Simulation summary

With r2SCAN, we obtain for Hf_Mg-doped MgZnO2 (Pmc2_1, 3.12% of Mg sites, 6.6×10^20 cm^-3) (ordered alloy, periodic array of neutral dopants, at the undoped r2SCAN lattice, no spin-orbit coupling) (remark: not checked against measurements) a height of the Fermi level above the conduction band bottom for rigid-band doping of the pure crystal to the same free-electron density of 1.096 eV and a DOS at the Fermi level in the rigid-band approximation (undoped host, same electron density) of 2.3e+21 per eV per cm³.
With rev-vdW-DF2, we obtain for Hf(HCl)CpNCl adsorbed on Hf/N-terminated HfN(100) (remark: some starts fell apart, so it may be short-lived) a Bader charge on the adsorbate (net) of -2.22 e, a ΔΦ upon adsorption (1 adsorbate per 1.03 nm²) of 0.22 eV and a highest-frequency harmonic mode of the adsorbate of 2974 1/cm.